Computed values

Task: estimate the RPBE ΔSCF on r2SCAN+rVV10 geometries result for a surface Ta atom (bonded to H and 5 N; 0.5 Å below the adsorbate-free surface's top heavy atom) beside reacted HCl (split into Cl (on Ta) and H (on Ta)) on clean c-TaN(100) with a distorted structure (coverage 0.65 per nm²) (remark: its lab check passed, but had no case like this; the thin slab distorts; the surface is metastable, as it has a lower form; the slab is probably too thin, so it may be 0.4 eV off; its calibration, in a metal, may not carry over; other products may be lower).
Answer: binding energy E<sub>b</sub> of the tantalum 4f7/2 level with respect to the Fermi energy after calibration to one experimental line 23.59 eV

Q: What does r2SCAN ΔSCF on r2SCAN+rVV10 geometries give for a surface Ta atom (bonded to 10 Ta, and to O of the adsorbate; level with the adsorbate-free surface's top heavy atom; one of 2 alike) beside reacted MeOH (split into CH3O (on Ta) and H (on Ta)) on clean Ta(110) surface (coverage 0.81 per nm²) (remark: other products may be lower)?
A: The binding energy E<sub>b</sub> of the tantalum 4f7/2 level with respect to the Fermi energy after calibration to one experimental line is 22.05 eV, the Ta 4f7/2 binding energy shift relative to the substrate peak is 0.49 eV, the initial-state contribution to the substrate-referenced tantalum 4f7/2 binding-energy shift is 0.59 eV and the Ta 4f7/2 final-state shift vs. the substrate line is -0.10 eV.